Calculated properties

BaAu2S2 (I4_1/amd) by r2SCAN+rVV10 => density 7.52 g/cc, energy above the convex hull of competing phases -38 meV atom⁻¹, crystal binding energy relative to isolated atoms 4.27 eV/atom
Ba(OH)Cl (P6_3mc) by DD-r2SCANH with spin-orbit coupling => computed band gap 8.21 eV